r2SCAN + a Boltzmann size-effect model predicts that Ta2Be (I4/mcm) ((101) top surface, current in that plane and perpendicular to [11-1], single crystal with fully diffuse surfaces) (remark: not checked against measurements; its bulk resistivity comes from a calculation that missed its lab check) has a thin-film resistivity at 295 K and 5 nm thickness of 47.8 μΩ cm, a thin-film resistivity at 295 K and 10 nm thickness of 40.6 μΩ cm and a thin-film resistivity at 295 K and 20 nm thickness of 37.1 μΩ cm.

r2SCAN + a Boltzmann size-effect model gives LiIrIn2 (Fm-3m, no. 225) ((111)-oriented single crystal, current direction [10-1], completely diffuse boundary scattering at the surfaces) (remark: not checked against measurements; its bulk resistivity comes from a calculation that missed its lab check) a thin-film resistivity at 295 K and 5 nm thickness of 18.5 μΩ cm, a thin-film resistivity at 295 K and 10 nm thickness of 13.7 μΩ cm and a thin-film resistivity at 295 K and 20 nm thickness of 11.2 μΩ cm.

r2SCAN + a Boltzmann size-effect model predicts that LiPtGa2 (Fm-3m, no. 225) ((110)-oriented single crystal, current direction [1-10], completely diffuse boundary scattering at the surfaces) (remark: not checked against measurements; its bulk resistivity comes from a calculation that missed its lab check) has a thin-film resistivity at 295 K and 5 nm thickness of 19.1 μΩ cm, a thin-film resistivity at 295 K and 10 nm thickness of 15.0 μΩ cm and a thin-film resistivity at 295 K and 20 nm thickness of 12.7 μΩ cm.

r2SCAN + a Boltzmann size-effect model gives CrB-type HfAl (Cmcm, no. 63) (Fuchs–Sondheimer p = 0, no grain-boundary scattering, averaged over orientations) (remark: not checked against measurements; its bulk resistivity comes from a calculation that missed its lab check) a thin-film resistivity at 295 K and 5 nm thickness of 48.8 μΩ cm, a thin-film resistivity at 295 K and 10 nm thickness of 39.9 μΩ cm, a thin-film resistivity at 295 K and 20 nm thickness of 35.5 μΩ cm and a thin-film resistivity at 295 K and 50 nm thickness of 33.0 μΩ cm.

r2SCAN + a Boltzmann size-effect model predicts that vanadium aluminum carbide MAX phase ((0001) single crystal, in-plane transport perpendicular to [11-20], fully diffuse surface scattering (p = 0)) (remark: not checked against measurements; its bulk resistivity comes from a calculation that missed its lab check) has a thin-film resistivity at 295 K and 5 nm thickness of 17.9 μΩ cm, a thin-film resistivity at 295 K and 10 nm thickness of 15.8 μΩ cm and a thin-film resistivity at 295 K and 20 nm thickness of 14.8 μΩ cm.

r2SCAN + a Boltzmann size-effect model predicts that C54 titanium digermanide (Fddd, no. 70) ((101)-oriented top face, current direction [10-1], single-crystalline, specularity p = 0, setting with a < b < c) (remark: not checked against measurements; its bulk resistivity comes from a calculation that missed its lab check) has a thin-film resistivity at 295 K and 5 nm thickness of 26.0 μΩ cm, a thin-film resistivity at 295 K and 10 nm thickness of 20.1 μΩ cm and a thin-film resistivity at 295 K and 20 nm thickness of 16.8 μΩ cm.

PBEsol + a Boltzmann size-effect model gives ScNi2Ga (Fm-3m, no. 225) (Fuchs–Sondheimer p = 0, no grain-boundary scattering, averaged over orientations) (remark: not checked against measurements; its bulk resistivity comes from a calculation that missed its lab check) a thin-film resistivity at 295 K and 5 nm thickness of 28.8 μΩ cm, a thin-film resistivity at 295 K and 10 nm thickness of 23.9 μΩ cm, a thin-film resistivity at 295 K and 20 nm thickness of 21.5 μΩ cm and a thin-film resistivity at 295 K and 50 nm thickness of 20.2 μΩ cm.

r2SCAN + a Boltzmann size-effect model predicts that half-Heusler MgPtSb (F-43m, no. 216) ((111)-oriented single crystal, current direction [10-1], completely diffuse boundary scattering at the surfaces) (remark: not checked against measurements; its bulk resistivity comes from a calculation that missed its lab check) has a thin-film resistivity at 295 K and 5 nm thickness of 24.2 μΩ cm, a thin-film resistivity at 295 K and 10 nm thickness of 17.7 μΩ cm and a thin-film resistivity at 295 K and 20 nm thickness of 14.4 μΩ cm.

r2SCAN + a Boltzmann size-effect model predicts that B2 ScAl ((110)-oriented single crystal, current direction [001], completely diffuse boundary scattering at the surfaces) (remark: not checked against measurements; its bulk resistivity comes from a calculation that missed its lab check) has a thin-film resistivity at 295 K and 5 nm thickness of 33.8 μΩ cm, a thin-film resistivity at 295 K and 10 nm thickness of 24.3 μΩ cm and a thin-film resistivity at 295 K and 20 nm thickness of 19.2 μΩ cm.

r2SCAN + a Boltzmann size-effect model predicts that TiNi2Cu (Pmmn) ((111) top surface, current in that plane and perpendicular to [10-1], single crystal with fully diffuse surfaces, with the a axis shorter than b) (remark: not checked against measurements; its bulk resistivity comes from a calculation that missed its lab check) has a thin-film resistivity at 295 K and 5 nm thickness of 25.3 μΩ cm, a thin-film resistivity at 295 K and 10 nm thickness of 19.7 μΩ cm and a thin-film resistivity at 295 K and 20 nm thickness of 16.8 μΩ cm.

r2SCAN + a Boltzmann size-effect model predicts that nickel monosilicide (Pmmn, no. 59) ((110) surface on top, [1-10] current flow, single-crystal, purely diffuse surfaces, a the shorter of the a and b axes) (remark: not checked against measurements; its bulk resistivity comes from a calculation that missed its lab check) has a thin-film resistivity at 295 K and 5 nm thickness of 24.2 μΩ cm, a thin-film resistivity at 295 K and 10 nm thickness of 18.1 μΩ cm and a thin-film resistivity at 295 K and 20 nm thickness of 14.6 μΩ cm.

r2SCAN + a Boltzmann size-effect model predicts that MnP-type palladium monosilicide ((111)-oriented single crystal, current direction [1-10], completely diffuse boundary scattering at the surfaces) (remark: not checked against measurements; its bulk resistivity comes from a calculation that missed its lab check) has a thin-film resistivity at 295 K and 5 nm thickness of 26.0 μΩ cm, a thin-film resistivity at 295 K and 10 nm thickness of 19.5 μΩ cm and a thin-film resistivity at 295 K and 20 nm thickness of 16.2 μΩ cm.

r2SCAN + a Boltzmann size-effect model gives Li2AgSn (F-43m, no. 216) ((111) single crystal, in-plane transport perpendicular to [10-1], fully diffuse surface scattering (p = 0)) (remark: not checked against measurements; its bulk resistivity comes from a calculation that missed its lab check) a thin-film resistivity at 295 K and 5 nm thickness of 21.6 μΩ cm, a thin-film resistivity at 295 K and 10 nm thickness of 15.3 μΩ cm and a thin-film resistivity at 295 K and 20 nm thickness of 12.0 μΩ cm.

RPBE + a Boltzmann size-effect model gives Au2TiAl (Fm-3m, no. 225) ((001)-oriented single crystal, current direction [110], completely diffuse boundary scattering at the surfaces) (remark: not checked against measurements; its bulk resistivity comes from a calculation that missed its lab check; the lattice has imaginary phonons at 295 K in one or more functionals) a thin-film resistivity at 295 K and 5 nm thickness of 63.0 μΩ cm, a thin-film resistivity at 295 K and 10 nm thickness of 57.0 μΩ cm and a thin-film resistivity at 295 K and 20 nm thickness of 54.1 μΩ cm.

r2SCAN + a Boltzmann size-effect model gives ZrSi2-type hafnium disilicide ((101) single crystal, in-plane transport perpendicular to [10-1], fully diffuse surface scattering (p = 0)) (remark: not checked against measurements; its bulk resistivity comes from a calculation that missed its lab check) a thin-film resistivity at 295 K and 5 nm thickness of 82.3 μΩ cm, a thin-film resistivity at 295 K and 10 nm thickness of 60.1 μΩ cm and a thin-film resistivity at 295 K and 20 nm thickness of 48.0 μΩ cm.

r2SCAN + a Boltzmann size-effect model gives LiPt7 (Fm-3m, no. 225) ((001) single crystal, in-plane transport perpendicular to [110], fully diffuse surface scattering (p = 0)) (remark: not checked against measurements; its bulk resistivity comes from a calculation that missed its lab check) a thin-film resistivity at 295 K and 5 nm thickness of 16.6 μΩ cm, a thin-film resistivity at 295 K and 10 nm thickness of 14.0 μΩ cm and a thin-film resistivity at 295 K and 20 nm thickness of 12.5 μΩ cm.

r2SCAN + a Boltzmann size-effect model predicts that AlB2-type scandium diboride ((11-20)-oriented single crystal, current direction [0001], completely diffuse boundary scattering at the surfaces) (remark: not checked against measurements; its bulk resistivity comes from a calculation that missed its lab check) has a thin-film resistivity at 295 K and 5 nm thickness of 19.0 μΩ cm, a thin-film resistivity at 295 K and 10 nm thickness of 14.2 μΩ cm and a thin-film resistivity at 295 K and 20 nm thickness of 11.5 μΩ cm.

r2SCAN + a Boltzmann size-effect model gives CaPd2P2 (I4/mmm) (averaged over orientations, single crystal with fully diffuse surfaces) (remark: not checked against measurements; its bulk resistivity comes from a calculation that missed its lab check) a thin-film resistivity at 295 K and 5 nm thickness of 39.7 μΩ cm, a thin-film resistivity at 295 K and 10 nm thickness of 32.2 μΩ cm, a thin-film resistivity at 295 K and 20 nm thickness of 28.2 μΩ cm and a thin-film resistivity at 295 K and 50 nm thickness of 25.8 μΩ cm.

RPBE + a Boltzmann size-effect model predicts that LiIrAl2 (Fm-3m, no. 225) (Fuchs–Sondheimer p = 0, no grain-boundary scattering, averaged over orientations) (remark: not checked against measurements; its bulk resistivity comes from a calculation that missed its lab check) has a thin-film resistivity at 295 K and 5 nm thickness of 18.9 μΩ cm, a thin-film resistivity at 295 K and 10 nm thickness of 14.7 μΩ cm, a thin-film resistivity at 295 K and 20 nm thickness of 12.5 μΩ cm and a thin-film resistivity at 295 K and 50 nm thickness of 11.2 μΩ cm.

PBEsol + a Boltzmann size-effect model predicts that fluorite-type cobalt disilicide (Fuchs–Sondheimer p = 0, no grain-boundary scattering, averaged over orientations) (remark: not checked against measurements; its bulk resistivity comes from a calculation that missed its lab check) has a thin-film resistivity at 295 K and 5 nm thickness of 17.7 μΩ cm, a thin-film resistivity at 295 K and 10 nm thickness of 13.4 μΩ cm, a thin-film resistivity at 295 K and 20 nm thickness of 11.1 μΩ cm and a thin-film resistivity at 295 K and 50 nm thickness of 9.71 μΩ cm.

RPBE + a Boltzmann size-effect model predicts that Heusler MgNi2In (Fm-3m, no. 225) (Fuchs–Sondheimer p = 0, no grain-boundary scattering, averaged over orientations) (remark: not checked against measurements; its bulk resistivity comes from a calculation that missed its lab check) has a thin-film resistivity at 295 K and 5 nm thickness of 15.2 μΩ cm, a thin-film resistivity at 295 K and 10 nm thickness of 11.4 μΩ cm, a thin-film resistivity at 295 K and 20 nm thickness of 9.29 μΩ cm and a thin-film resistivity at 295 K and 50 nm thickness of 7.94 μΩ cm.

r2SCAN + a Boltzmann size-effect model predicts that Nb3Be2 (P4/mbm, no. 127) (Fuchs–Sondheimer p = 0, no grain-boundary scattering, averaged over orientations) (remark: not checked against measurements; its bulk resistivity comes from a calculation that missed its lab check) has a thin-film resistivity at 295 K and 5 nm thickness of 51.2 μΩ cm, a thin-film resistivity at 295 K and 10 nm thickness of 46.2 μΩ cm, a thin-film resistivity at 295 K and 20 nm thickness of 43.9 μΩ cm and a thin-film resistivity at 295 K and 50 nm thickness of 42.6 μΩ cm.

r2SCAN + a Boltzmann size-effect model gives eta2-CuAl (C2/m) ((001) top surface, current along [010], single crystal with fully diffuse surfaces) (remark: not checked against measurements; its bulk resistivity comes from a calculation that missed its lab check) a thin-film resistivity at 295 K and 5 nm thickness of 12.6 μΩ cm, a thin-film resistivity at 295 K and 10 nm thickness of 8.65 μΩ cm and a thin-film resistivity at 295 K and 20 nm thickness of 6.42 μΩ cm.

r2SCAN + a Boltzmann size-effect model gives hexagonal tantalum diboride ((10-11) single crystal, in-plane transport perpendicular to [-12-10], fully diffuse surface scattering (p = 0)) (remark: not checked against measurements; its bulk resistivity comes from a calculation that missed its lab check) a thin-film resistivity at 295 K and 5 nm thickness of 16.7 μΩ cm, a thin-film resistivity at 295 K and 10 nm thickness of 14.0 μΩ cm and a thin-film resistivity at 295 K and 20 nm thickness of 12.6 μΩ cm.

PBEsol + a Boltzmann size-effect model gives B2 ruthenium aluminide (Pm-3m, no. 221) (Fuchs–Sondheimer p = 0, no grain-boundary scattering, averaged over orientations) (remark: not checked against measurements; its bulk resistivity comes from a calculation that missed its lab check) a thin-film resistivity at 295 K and 5 nm thickness of 12.0 μΩ cm, a thin-film resistivity at 295 K and 10 nm thickness of 9.23 μΩ cm, a thin-film resistivity at 295 K and 20 nm thickness of 7.78 μΩ cm and a thin-film resistivity at 295 K and 50 nm thickness of 6.94 μΩ cm.

r2SCAN + a Boltzmann size-effect model gives YAu2Si2 (I4/mmm, no. 139) ((111) single crystal, in-plane transport perpendicular to [1-10], fully diffuse surface scattering (p = 0)) (remark: not checked against measurements; its bulk resistivity comes from a calculation that missed its lab check) a thin-film resistivity at 295 K and 5 nm thickness of 31.7 μΩ cm, a thin-film resistivity at 295 K and 10 nm thickness of 24.9 μΩ cm and a thin-film resistivity at 295 K and 20 nm thickness of 21.2 μΩ cm.

PBEsol + a Boltzmann size-effect model gives CaNi2Si2 (I4/mmm, no. 139) (Fuchs–Sondheimer p = 0, no grain-boundary scattering, averaged over orientations) (remark: not checked against measurements; its bulk resistivity comes from a calculation that missed its lab check) a thin-film resistivity at 295 K and 5 nm thickness of 21.6 μΩ cm, a thin-film resistivity at 295 K and 10 nm thickness of 17.0 μΩ cm, a thin-film resistivity at 295 K and 20 nm thickness of 14.6 μΩ cm and a thin-film resistivity at 295 K and 50 nm thickness of 13.2 μΩ cm.

PBEsol + a Boltzmann size-effect model predicts that AlB2-type niobium diboride (P6/mmm, no. 191) (Fuchs–Sondheimer p = 0, no grain-boundary scattering, averaged over orientations) (remark: not checked against measurements; its bulk resistivity comes from a calculation that missed its lab check) has a thin-film resistivity at 295 K and 5 nm thickness of 14.2 μΩ cm, a thin-film resistivity at 295 K and 10 nm thickness of 11.3 μΩ cm, a thin-film resistivity at 295 K and 20 nm thickness of 9.76 μΩ cm and a thin-film resistivity at 295 K and 50 nm thickness of 8.89 μΩ cm.

r2SCAN + a Boltzmann size-effect model predicts that YCo2B2 (I4/mmm, no. 139) ((001)-oriented single crystal, current direction [100], completely diffuse boundary scattering at the surfaces) (remark: not checked against measurements; its bulk resistivity comes from a calculation that missed its lab check) has a thin-film resistivity at 295 K and 5 nm thickness of 36.3 μΩ cm, a thin-film resistivity at 295 K and 10 nm thickness of 26.0 μΩ cm and a thin-film resistivity at 295 K and 20 nm thickness of 20.1 μΩ cm.

PBEsol + a Boltzmann size-effect model predicts that LuRu (Pm-3m, no. 221) (Fuchs–Sondheimer p = 0, no grain-boundary scattering, averaged over orientations) (remark: not checked against measurements; its bulk resistivity comes from a calculation that missed its lab check) has a thin-film resistivity at 295 K and 5 nm thickness of 16.3 μΩ cm, a thin-film resistivity at 295 K and 10 nm thickness of 12.7 μΩ cm, a thin-film resistivity at 295 K and 20 nm thickness of 10.9 μΩ cm and a thin-film resistivity at 295 K and 50 nm thickness of 9.78 μΩ cm.

r2SCAN + a Boltzmann size-effect model predicts that NiAs-type CuSn (P6_3/mmc, no. 194) ((0001)-oriented single crystal, current direction [11-20], completely diffuse boundary scattering at the surfaces) (remark: not checked against measurements; its bulk resistivity comes from a calculation that missed its lab check) has a thin-film resistivity at 295 K and 5 nm thickness of 16.1 μΩ cm, a thin-film resistivity at 295 K and 10 nm thickness of 10.9 μΩ cm and a thin-film resistivity at 295 K and 20 nm thickness of 8.04 μΩ cm.

r2SCAN + a Boltzmann size-effect model predicts that calcium nickel nitride (P4_2/mmc, no. 131) ((101) single crystal, in-plane transport perpendicular to [010], fully diffuse surface scattering (p = 0)) (remark: not checked against measurements; its bulk resistivity comes from a calculation that missed its lab check) has a thin-film resistivity at 295 K and 5 nm thickness of 371 μΩ cm, a thin-film resistivity at 295 K and 10 nm thickness of 245 μΩ cm and a thin-film resistivity at 295 K and 20 nm thickness of 173 μΩ cm.